Q: What does RPBE ΔSCF on r2SCAN+rVV10 geometries give for a Cl atom (bonded to Si of the surface; one of 3 alike) of reacted InCl3 (split into In (on Ni) and 3 × Cl (on Si)) on bare NiSi(010), in the setting Pnma, whose b is the shortest axis (coverage 0.89 per nm²) (remark: its lab check passed, but had no case like this; the thin slab distorts; the surface is metastable, as it has a lower form; other products may be lower)?
A: The binding energy E_b of the chlorine 2p3/2 level with respect to the Fermi energy after calibration to one experimental line is 198.85 eV.

Q: What does HSE06 ΔSCF on r2SCAN+rVV10 geometries give for a Cl atom (bonded to Ga of the surface) of reacted SiHCl3 (split into Cl2HSi (on O and Zn) and Cl (on Ga)) on bare amorphous InGaZnO4 (coverage 0.86 per nm²) (remark: its lab check passed, but had no case like this; one small patch, and a learned potential made the glass; other products may be lower)?
A: The Cl 2p3/2 binding energy (referenced to the vacuum level of the adsorbate-free surface, calibrated to one measured line) is 204.77 eV.

Task: estimate the HSE06 ΔSCF on r2SCAN+rVV10 geometries result for a Cl atom (in Cl3Hf; bonded to Hf; one of 3 alike) of the adsorbed product of the step N-H* + HfCl4 → N-HfCl3* + HCl on α-cristobalite SiO2(101) with 4.9 NH2 per nm² (coverage 0.61 per nm²) (remark: its lab check passed, but had no case like this; one of several forms of this termination; the surface is metastable, as it has a lower form; the product may have lower forms).
Answer: Cl 2p3/2 binding energy (referenced to the vacuum level of the adsorbate-free surface, calibrated to one measured line) 202.46 eV

Task: estimate the PBEsol ΔSCF on r2SCAN+rVV10 geometries result for a Cl atom (in C2H6ClSi; bonded to Si) of reacted SiMe2Cl2 (split into C2H6ClSi (on O) and Cl (with no bond to the surface)) on amorphous Al2O3 with 7.2 OH per nm² (coverage 0.90 per nm²) (remark: its lab check passed, but had no case like this; one small patch, and a learned potential made the glass; the surface is metastable, as it has a lower form; other products may be lower).
Answer: Cl 2p3/2 binding energy (referenced to the vacuum level of the adsorbate-free surface, calibrated to one measured line) 204.88 eV

Task: estimate the r2SCAN ΔSCF on r2SCAN+rVV10 geometries result for a Cl atom (bonded to Hf; one of 4 alike) of intact adsorbed HfCl4 on Si(100)-(2×1), with one OH and one H on each dimer, and every OH on the same side of the row (coverage 0.85 per nm²) (remark: its lab check passed, but had no case like this).
Answer: Cl 2p3/2 binding energy (referenced to the vacuum level of the adsorbate-free surface, calibrated to one measured line) 202.96 eV

Task: estimate the PBEsol ΔSCF on r2SCAN+rVV10 geometries result for a Cl atom (bonded to Mo, and to Ti of the surface) of intact adsorbed MoO2Cl2 on bare anatase TiO2(101) (coverage 0.86 per nm²) (remark: its lab check passed, but had no case like this; partly dissociated, with a bond stretched by over 18%).
Answer: Cl 2p3/2 binding energy (referenced to the vacuum level of the adsorbate-free surface, calibrated to one measured line) 203.70 eV

Q: What does PBEsol ΔSCF on r2SCAN+rVV10 geometries give for a Cl atom (bonded to 2 Zr of the surface) of the adsorbed product of the step HfCl4 → HfCl3* + Cl* on bare monoclinic ZrO2(-111) (coverage 0.75 per nm²) (remark: its lab check passed, but had no case like this; the product may have lower forms)?
A: The Cl 2p3/2 binding energy (referenced to the vacuum level of the adsorbate-free surface, calibrated to one measured line) is 203.24 eV.

Task: estimate the HSE06 ΔSCF on r2SCAN+rVV10 geometries result for a Cl atom (bonded to Si of the surface) of reacted SiMe3Cl (split into C3H8Si (on N and Si), H (on N) and Cl (on Si)) on clean β-Si3N4(0001) surface (adsorbed at an areal density of 0.67/nm²) (remark: its lab check passed, but had no case like this; the surface is metastable, as it has a lower form; other products may be lower).
Answer: Cl 2p3/2 binding energy (referenced to the vacuum level of the adsorbate-free surface, calibrated to one measured line) 204.74 eV